DFT results

Q: What does GGA-PBEsol give for a neutral missing cobalt atom (VCo) in rhombohedral Nb<sub>3</sub>Mo<sub>3</sub>CoAl (R3) (32-atom simulation cell)?
A: The mean density of states in a window of roughly ±0.4 eV centred on E<sub>F</sub> is 1.016 states/eV per atom, the spin polarisation near the Fermi level is 1.31 %, the M<sub>tot</sub> per cell is 2.942 μB and the maximum site-projected spin moment is 0.652 μB.

Task: estimate the HSE12s result for monoclinic Ta<sub>2</sub>Fe<sub>7</sub>NiRh<sub>2</sub> (P2<sub>1</sub>) (middle pair).
Answer: mean density of states in a window of roughly ±0.4 eV centred on E<sub>F</sub> 0.401 states/eV per atom, spin polarisation near the Fermi level -42.42 %, M<sub>tot</sub> per cell 43.62 μB and maximum site-projected spin moment 3.307 μB

Q: What does r²SCAN give for Y2Ni4AlSi3 (C222)?
A: The mean density of states in a window of roughly ±0.4 eV centred on E<sub>F</sub> is 0.562 states/eV per atom.

Task: estimate the HSE result for orthorhombic NbRh (Pmma).
Answer: mean density of states in a window of roughly ±0.4 eV centred on E<sub>F</sub> 0.712 states/eV per atom